Computed values

[r2SCAN meta-GGA] Rh2CuAl (space group Fm-3m, #225), (110) surface plane, film thickness 8.3 Å: surface energy σ = 2.1 J/m²
[DFT (PBEsol)] Pt4AuCu (space group P4/mmm), neutral Au vacancy, 24-atom cell: density of states within about 0.4 eV of the Fermi energy = 1.153 states/eV per atom
[HSE06 hybrid DFT] La2Sc3 (space group R-3m, #166), (11-20) surface plane, film thickness 5.1 Å: density of states within about 0.2 eV of the Fermi energy = 1.129 states/eV per atom
[DFT (PBEsol)] VNi8 (space group I4/mmm): net magnetic moment μ = 0.1 μ_B/atom